Computed values

- Li4InRh3O8 (space group #166): r2SCAN CBM effective mass 1.20 m_e
- La2MgTiO6 (space group #148): r2SCAN CBM effective mass 3.00 m_e
- AgMnF4 (space group #14): r2SCAN+U CBM effective mass 3.50 m_e
- C15H12N2O4 (space group #2): r2SCAN+rVV10 CBM effective mass 24.00 m_e